Task: estimate the dielectric-dependent r²SCAN hybrid on r²SCAN geometries result for Cr_Si at the 90° Shockley partial in Si in Fd$\bar{3}$m (Burgers vector 1/6⟨112⟩, line along ⟨110⟩, glide plane (111), core structure: glide set, with the double-period reconstruction, one defect per 15.4 Å of line) (remark: the same calculation in r2SCAN missed its lab check).
Answer: E$_b$ to the dislocation (E$_b$ > 0 attractive), E$_F$ at midgap, q$_{core}$ = -1, q$_{bulk}$ = 0 0.78 eV

Task: estimate the rev-vdW-DF2 result for an ordered monolayer of the amine C6H7N (R-NH2 → RNH2*, R = phenyl) on bare Rh(111) (4.6 molecules per nm², 2 per cell) (remark: this kind of calculation missed its lab check; such tilts were far too large; not every molecule is bonded to the surface).
Answer: average inclination of the tails to the substrate normal 40 deg

Q: What does HSE06 on r²SCAN geometries give for a Zn atom (bonded to 4 O; 3.86 Å from the defect) at an O vacancy holding two H (charge 0; as two H on metals; the missing O was bonded to 3 Ga; nearest metals Ga at 1.9 Å, Ga at 2.1 Å, Ga at 2.6 Å, Ga at 3.0 Å and Ga at 3.4 Å) in a-GaZnO (Ga:Zn = 5:1) (remark: such values missed their lab check; a learned potential made the glass; the sign means little, as η is near 1)?
A: The ⁶⁷Zn quadrupolar coupling constant C_Q is -21.4 MHz.

Task: estimate the r²SCAN+rVV10//rev-vdW-DF2 result for the reaction Ru(C6H6)(chd)* → Ru(chd)* + C6H6* on Ru(10-15) precovered with 1.2 chd per nm² (1.69 nm² cell, chd: 1,3-cyclohexadiene) (remark: the same calculation in rev-vdW-DF2 missed its lab check on clean surfaces' barriers; DFT didn't follow the whole path).
Answer: transition-state energy relative to the gas-phase reactant -3.52 eV

Q: What does r²SCAN ΔSCF on r²SCAN+rVV10 geometries give for a C atom (bonded to 3 H and N; one of 6 alike) of intact adsorbed ZrCp(NMe2)3 on fluorinated monoclinic HfO2(-111), with 18.3 F per nm² (coverage 0.76 per nm²) (remark: its lab check passed, but had no case like this; the surface is metastable, as it has a lower form; partly dissociated, with a bond stretched by over 18%; a bond of the surface opens)?
A: The C 1s binding energy (referenced to the vacuum level of the adsorbate-free surface, calibrated to one measured line) is 292.21 eV.

Q: What does r²SCAN on r²SCAN+rVV10 geometries give for the adsorbed product of the step WCl5 → WCl4* + Cl* on bare Ir(111) (coverage 0.98 per nm²) (remark: the product may have lower forms)?
A: The work function (WF) of the surface with the adsorbed species is 5.34 eV.

Task: estimate the r²SCAN+rVV10 result for a 6-atom Ta cluster on α-cristobalite SiO2(101) with 2.4 OSiMe3 and 2.4 OH per nm² (lowest form found, unreacted with the surface) (remark: this method missed its lab check; may include a change of the surface itself; an atom lies within the surface; rests on an intact structure that is metastable against reacting with the surface).
Answer: E$_{form}$ per atom (vs. bulk metal) 3.18 eV, cohesive energy per atom of the adsorbed cluster, including its bonding to the surface, vs. free atoms (positive = bound) 5.12 eV, binding energy relative to separate adsorbed clusters of 4 and 2 atoms (positive if bound) 6.58 eV and binding energy relative to separate adsorbed clusters of 3 and 3 atoms (positive if bound) 7.02 eV

Q: What does PBEsol ΔSCF on r²SCAN geometries give for an O atom (bonded to 3 Hf at 2.05 to 2.11 Å; 2.5 Å from the defect's centre; 3.3 Å into the monoclinic HfO2(001) from the electrode's outer plane) at interstitial O (0.9 Å outside the electrode's outer plane) in a stack of monoclinic HfO2(001) between TiN(111) electrodes (remark: atoms' shifts narrowly missed their lab check; one small model of the interface)?
A: The ΔE$_B$(O 1s) relative to the same atom in the defect-free system is -0.07 eV, the initial-state part of the defect-induced O 1s BE shift (same atom, with vs. without the defect) is -0.19 eV and the O 1s ΔBE, final-state part (with defect minus without, same atom) is 0.12 eV.

Task: estimate the rev-vdW-DF2 result for CH$_2$CH$_2$I on O/Mo(110) at an O precoverage of 10.7 atoms/nm² (cell cross-section 1.12 nm^2) (remark: this method missed its lab check on clean surfaces; the layer rearranges into a higher form than its reference, and a lower one may exist; the layer has a lower arrangement that the search missed).
Answer: formation energy referenced to gas-phase CH$_4$, HI and H$_2$ 0.84 eV

Task: estimate the r²SCAN result for wurtzite CdS (P63mc) with Al on 1.39% of the Cd sites (2.8×10²⁰ cm⁻³) (periodic array of neutral dopants, at the undoped r2SCAN+rVV10 lattice, no spin-orbit coupling) (remark: the same calculation in HSE06 missed its lab check).
Answer: optical effective mass along the c axis (undoped host, rigid bands, same electron concentration) 0.287 m0 and optical effective mass perpendicular to the c axis (undoped host, rigid bands, same electron concentration) 0.314 m0

Task: estimate the r²SCAN+rVV10//rev-vdW-DF2 result for the reaction HBr* → Br* + H* on Sc/Si-terminated ScSi(010) (axes c < a < b) (remark: not checked against measurements).
Answer: ΔE$_{rxn}$ (species adsorbed separately) -2.81 eV

Q: What does LDA on r²SCAN+rVV10 geometries give for a zero-bias MIM junction of FE Hf$_{0.5}$Zr$_{0.5}$O$_2$(001) (Pca2_1) with Mo(110) on both sides (8 cation planes thick, ordered alloy, bcc Mo strained to fit the film, abrupt single-domain model, polarization counted from cubic fluorite, with Ti in place of all the outermost cations at its top interface) (remark: not checked against measurements; such voltages were far off in lab checks, mostly with the wrong sign)?
A: The built-in potential V$_{bi}$ (n-type Schottky barrier at the top electrode minus that at the bottom, at D = 0) is 0.08 V.

Q: What does GGA-PBEsol give for the niobium nitride NbN in Fm$\bar{3}$m (under uniaxial compression along [111], all other stress components relaxed) (remark: not checked against measurements; in r2SCAN the structure is unstable, or nearly so, even before it's strained; earlier instabilities weren't tested)?
A: The compressive σ$_{ideal}$ (Cauchy stress, first peak) is 37.4 GPa and the compressive strain (L$_0$ − L)/L$_0$ at the stress peak is 18 %.

Task: estimate the r²SCAN+rVV10//rev-vdW-DF2 result for the reaction Co(iPr-dad)2* → Co(CH3CH(CH3)NCHCNCH(CH3)CH3)(iPr-dad)* + H* on Co/Si-terminated CoSi(100) precovered with 3.8 I per nm² (1.56 nm² cell, iPr-dad: 1,4-diisopropyl-1,4-diazabutadiene) (remark: the same calculation in rev-vdW-DF2 missed its lab check on clean surfaces' barriers; the energy of spin polarization is rev-vdW-DF2's; the search may have missed a lower arrangement of the layer; any barrier to entering the layer is left out; the slab's lower magnetic state isn't used).
Answer: transition-state energy relative to the gas-phase reactant -1.24 eV

Q: What does optB88-vdW//rev-vdW-DF2 give for SiH$_2$I$_2$ adsorbed on the Si-terminated CoSi$_2$(111) surface pre-covered by 9.0 Cl nm⁻² (cell cross-section 1.12 nm^2) (remark: the same calculation in rev-vdW-DF2 missed its lab check on clean surfaces; the surface itself rearranges; may include a further rebuilding of the surface)?
A: The adsorption energy E$_{ads}$ (negative = bound) is -0.52 eV and the E$_{ads}$ − E$_{ads}$(clean surface), positive if weaker is 0.11 eV.

Q: What does r²SCAN on HSE06 geometries give for Si on Hf's site next to Sr on Hf's site in HfZrO4 in Pc (polar orthorhombic phase, Hf and Zr in alternate (001) planes, charge -1, spin 1/2, about C1 symmetry, nucleus: Si with 4 O at 1.66 to 1.68 Å, part of the defect, 3.02 Å from the atom with the most spin) (remark: this charge is never the stable one)?
A: The net unpaired spin inside the atomic Voronoi polyhedron is -0.002 electrons.

Q: What does rev-vdW-DF2 give for the reaction AlCl2I* → AlClI* + Cl* on Al-terminated NiAl(100) (remark: this method puts whole depositions too far uphill)?
A: The ΔE$_{rxn}$ (species adsorbed separately) is -0.05 eV.

Task: estimate the harmonic transition-state theory on optB88-vdW//rev-vdW-DF2 result for the reaction Hf(N(CH3)2)3(NH2)(Cp)* + H* → Hf(N(CH3)2)2(NH2)(Cp)* + HN(CH3)2* on Hf/N-terminated HfN(100) (remark: the same calculation in rev-vdW-DF2 missed its lab check on barriers; a much lower path may exist).
Answer: log10 of the site-normalized forward rate constant in s⁻¹ at unit coverages, 200 °C -8.1, log10 of the site-normalized forward rate constant in s⁻¹ at unit coverages, 300 °C -4.3, log10 of the site-normalized forward rate constant in s⁻¹ at unit coverages, 400 °C -1.7 and lg(k$_{rev}$/s⁻¹) at 300 °C, site-normalised, unit coverages -3.1

Task: estimate the HSE06-D3//r²SCAN+rVV10 result for AsH$_3$ on unpassivated In$_{0.5}$Ga$_{0.5}$As(110) (molecularly adsorbed at 0.69 per nm²) (remark: the same calculation in r2SCAN+rVV10 missed its lab check; the alloy is an ordered stand-in).
Answer: adsorption energy (negative if bound) -0.82 eV

Q: What does rev-vdW-DF2 give for the reaction AlH(Cp)* → AlH* + (Cp)* on Al-terminated D023-ZrAl3(110)?
A: The breaking Al-C bond distance at the TS is 2.42 Å, the magnitude of the TS imaginary frequency with the slab atoms held fixed is 24 cm⁻¹, the net Bader charge of the adsorbate at the transition state is -0.70 e and the change in forward activation energy on including zero-point energy is -0.04 eV.

Task: estimate the r²SCAN+rVV10 result for the reaction H* + H* → H2(g) (recombinative desorption) at two bonded surface atoms (Ga-H and N-H) on otherwise clean GaN(10-10), with one Mg atom in the nearest like top site that isn't bonded to the site (1.32 nm² cell).
Answer: R(H-H) in the transition-state geometry, new bond 0.94 Å, transition-state interatomic distance of the Ga–H bond broken in the reaction 1.92 Å, transition-state interatomic distance of the N–H bond broken in the reaction 1.53 Å and lower bound on the TS imaginary frequency 1192 cm⁻¹

Task: estimate the HISS result for Ti-site Fe in rutile (TiO$_2$) (net spin moment: 4 μB for charge +2, 3 μB for charge +1) (remark: one charge is never the lowest (negative U); the spin is unsure; depends on the cell's size).
Answer: configuration coordinate displacement ΔQ for the +2/+1 transition 2.67 amu^½ Å and maximum atomic displacement between charge states +2 and +1 0.24 Å

Task: estimate the r²SCAN result for an In atom (neighbours O at 2.09, 2.26, 2.27, 2.29, 2.31 and 2.34 Å; nearest metal Ga at 3.08 Å; 3.84 Å from the defect) at an O vacancy (charge +2; the missing O was bonded to 2 In and 1 Ga; nearest metals Ga at 1.8 Å, In at 2.0 Å, In at 2.5 Å, In at 3.4 Å and Zn at 3.5 Å) in a-In–Ga–Zn–O with cation ratio In:Ga:Zn = 3:1:1 (remark: such values missed their lab check, which had only other elements; a learned potential made the glass; includes a lasting rearrangement of the glass; the sign means little, as η is near 1).
Answer: ¹¹⁵In nuclear quadrupole coupling constant (C_Q) 170 MHz and EFG asymmetry parameter η 0.90

Task: estimate the harmonic transition-state theory on rev-vdW-DF2 result for dissociative loss of acac from Al(acac)I2* to AlI$_2$* and acac* on the Al-terminated Ni$_2$Al$_3$(10$\bar{1}$1) face (acac: acetylacetonate) (remark: this method missed its lab check on barriers; DFT didn't follow the whole path).
Answer: log10(k$_f$/s⁻¹) at 200 °C 6.3, log10(k$_f$/s⁻¹) at 300 °C 7.6, log10(k$_f$/s⁻¹) at 400 °C 8.4, lg(k$_{rev}$/s⁻¹) at 300 °C, site-normalised, unit coverages 7.6 and log10 γ at 300 °C, γ = reaction probability per gas-surface collision 0.0

Task: estimate the r²SCAN+rVV10 with HSE06 band edges result for P on Te's site in BiSbTe3 in P2/m (an ordered alloy, on the 2n site with 1 Sb + 2 Bi neighbours at a mean 3.04 Å, in the growth that favours it most, with chemical potentials relative to the elements of 0 eV for P and -0.22 eV for Te) (remark: an unsure finite-size correction; not checked against measurements).
Answer: formation energy at the VBM for charge state +1 1.51 eV, formation energy at the VBM for charge state -1 0.98 eV and formation energy for E$_F$ in the middle of the band gap 0.67 eV

Task: estimate the HSE06 (partly with r²SCAN force constants) + T-matrix and Boltzmann transport result for Si-site Cu in 3C-SiC in F$\bar{4}$3m (defect charge -1, spin moment 2 μ$_B$, phonon-electron scattering not included) (remark: the same calculation in r2SCAN missed its lab check on dopants that give free carriers; the defect's scattering is probably a little low; leaves out scattering by the defect's spin or reorientation; may not be converged in the phonon mesh; rough, as its electronic state depends on the k-points).
Answer: lattice thermal conductivity κ$_L$ (300 K, 1e17 defects/cm³) 533 W m⁻¹ K⁻¹, 300 K lattice thermal conductivity at a defect density of 1E18 cm-3 486 W m⁻¹ K⁻¹, lattice thermal conductivity κ$_l$ (300 K, 1e19 defects/cm³) 341 W m⁻¹ K⁻¹ and κ$_{latt}$(300 K) at a defect concentration of 1×10²⁰ cm⁻³ 147 W m⁻¹ K⁻¹

Q: What does HISS give for interstitial H in 2H-WS2 in P63/mmc (net spin 1 μB at charge 0 and 0 μB at charge -1) (remark: such values missed their lab check)?
A: The emission FWHM at 0 K for electron capture in charge state 0 is 0.14 eV and the FWHM at 0 K of the luminescence from hole capture by a centre of charge -1 is 0.11 eV.

Q: What does rev-vdW-DF2 give for a cluster of 2 gold atoms on an octahedrally coordinated (1T) SnS$_2$ monolayer (lowest-energy structure found, unreacted with the surface) (remark: the same calculation in r2SCAN+rVV10 missed its lab check)?
A: The E$_{form}$ per atom (vs. bulk metal) is 1.49 eV and the cohesive energy per atom of the adsorbed cluster, including its bonding to the surface, vs. free atoms (positive = bound) is 1.88 eV.

Task: estimate the r²SCAN result for a Ga atom (bonded to 5 O at 1.89 to 1.98 Å) in a-InGaO (In:Ga = 1:5) (pristine structure from quench run 7) (remark: such values missed their lab check; a learned potential made the glass).
Answer: ⁷¹Ga quadrupolar coupling constant C_Q -17.0 MHz and EFG asymmetry parameter η 0.57

Q: What does harmonic transition-state theory on r²SCAN+rVV10//rev-vdW-DF2 give for the surface reaction CHCC* → CH* + C2* on θ-phase CuAl$_2$(101) (Al/Cu termination) (remark: the same calculation in rev-vdW-DF2 missed its lab check on barriers; the surface itself rearranges)?
A: The log10(k$_f$/s⁻¹) at 200 °C is -1.2, the log10(k$_f$/s⁻¹) at 300 °C is 1.2, the log10(k$_f$/s⁻¹) at 400 °C is 3.0 and the lg(k$_{rev}$/s⁻¹) at 300 °C, site-normalised, unit coverages is 8.3.

Task: estimate the HSE06-D3(BJ) on r²SCAN+rVV10 geometries result for a 4-layer stack of GaS in AbbA CaaC AbbA BaaB stacking (sites lettered from the bottom, anions in capitals) (remark: not checked against measurements).
Answer: dipole potential step (upper vacuum relative to lower vacuum) -0.4 mV and 2D electric polarization along the upward surface normal -0.004 pC/m

Q: What does HSE06-D3(BJ)//r²SCAN+rVV10 give for the ligand transfer Cl* + Sn(acac)2 → acac* + SnCl(acac), which hands acac to a top Zn atom (originally bonded to 4 Cl) on δ-phase ZnCl$_2$(100) (1.82 nm^2 surface supercell) (remark: r2SCAN+rVV10 missed its lab check on barriers; a lower path may exist; includes a rearrangement after desorption; no saddle was found)?
A: The E$_a$,overall (largest rise from any state to a later one, incl. desorption) is 1.16 eV.